First-principles data

LiNbO3-type LiOsO3 [R3c] was studied in r2SCAN with spin-orbit coupling, self-consistent, where its magnetic anisotropy constant K (r²SCAN, self-consistent) equals 6.98 MJ/m³ and its MAE per magnetic atom (r2SCAN, self-consistent) equals 2.131 meV.

Within r2SCAN with spin-orbit coupling, self-consistent, BaMgMnBi2 [P-3m1] is found to have a magnetic anisotropy constant K (r²SCAN, self-consistent) of -1.44 MJ/m³ and a MAE per magnetic atom (r2SCAN, self-consistent) of -1.498 meV.

FeBr3 [#148] was studied in r2SCAN with spin-orbit coupling, self-consistent, where its magnetic anisotropy constant K (r²SCAN, self-consistent) equals 0.34 MJ/m³ and its MAE per magnetic atom (r2SCAN, self-consistent) equals 0.231 meV.

Within r2SCAN with spin-orbit coupling, self-consistent, Mn2NI [#166] is found to have a magnetic anisotropy constant K (r²SCAN, self-consistent) of -0.50 MJ/m³ and a MAE per magnetic atom (r2SCAN, self-consistent) of -0.106 meV.